We ran rev-vdW-DF2//r²SCAN+rVV10 on the reaction O(surface) + F2(g) → 2 F(surface) + 1/2 O2(g) on SiO2(101) (α-cristobalite, starting termination 4.9 F/nm², then O → 2 F at 0.6 sites/nm²) (1.63 nm² slab cell) (remark: not checked against measurements) and found that its integral reaction energy at this coverage, averaged from zero coverage is -3.71 eV.

When the reaction NH2(surface) + 1/2 Cl2(g) → Cl(surface) + 1/2 N2(g) + H2(g) on NH2/NH-terminated a-Si3N4 after NH2 → Cl exchange at 3.4 sites/nm² (rearranged structure) (1.16 nm² slab cell) is calculated with RPBE//r²SCAN+rVV10 (remark: not checked against measurements; a rebuilt layer, which a real surface needn't reach; its edge-sharing tetrahedra may be unusually reactive; one patch of a glass that a learned potential made), the integral reaction energy at this coverage, averaged from zero coverage is -0.55 eV.

We ran RPBE//r²SCAN+rVV10 on the reaction 1/2 Br2(g) → Br(surface) on Br/Ru(0001) with 7.9 Br atoms nm⁻² adsorbed on the originally clean surface (0.76 nm² slab cell) (remark: r2SCAN+rVV10 missed its lab check) and found that its integral reaction energy at this coverage, averaged from zero coverage is -1.38 eV and its avg. reaction energy, initial coverage 5.3 nm⁻², final coverage as stated is -0.26 eV.

When the reaction HCl(g) → HCl(surface, split or whole) on rearranged form of amorphous InGaZnO4 with OH, after adsorbing 5.2 HCl per nm² (1.16 nm² cell) is calculated with RPBE//r²SCAN+rVV10 (remark: not checked against measurements; a rebuilt layer, which a real surface needn't reach; one patch of a glass that a learned potential made), the integral reaction energy at this coverage, averaged from zero coverage is -0.88 eV and the avg. reaction energy, initial coverage 3.4 nm⁻², final coverage as stated is -0.80 eV.